Simulation summary

With r2SCAN meta-GGA, we obtain for triclinic MgMo3Se4 (magnesium molybdenum selenide) (space group P-1, no. 2) a ΔE_f of -0.79 eV per atom.

Calculations on rhombohedral Sr3GeO (space group R-3, no. 148) with r2SCAN meta-GGA yield a ΔE_f of -1.32 eV per atom.

Calculations on cubic Lu3Cu3Sb4 (lutetium copper antimonide) (space group I-43d, no. 220) with r2SCAN+rVV10 yield a ΔE_f of -0.73 eV per atom.

Calculations on monoclinic AlZnCdAsSe2 (space group P2, no. 3) with r2SCAN meta-GGA yield a ΔE_f of -0.70 eV per atom.

Calculations on Sc2Hf2TaSi3 (space group Cmcm) with DFT (PBEsol) yield a ΔE_f of -0.71 eV per atom.

With r2SCAN meta-GGA, we obtain for CsLuW2O8 (space group P-3m1) a ΔE_f of -2.73 eV per atom.

Calculations on triclinic La16AuIn15O48 (lanthanum gold indium oxide) (space group P-1, no. 2) with r2SCANh yield a ΔE_f of -2.75 eV per atom.

With r2SCAN0, we obtain for rhombohedral Y3Cs2BO4N2 (space group R-3m, no. 166) a ΔE_f of -2.47 eV per atom.